First-principles data

Task: estimate the r2SCAN meta-GGA result for the (103) surface of KAlSb4 (Pnma) (remark: perhaps lowered by a distortion).
Answer: surface energy per unit area 0.45 J m-2

Q: What does r2SCAN meta-GGA give for orthorhombic Ni1 Pt1 W1 (1 2 0) (No. 40) (no spin)?
A: The surface energy per unit area is 2.65 J m-2.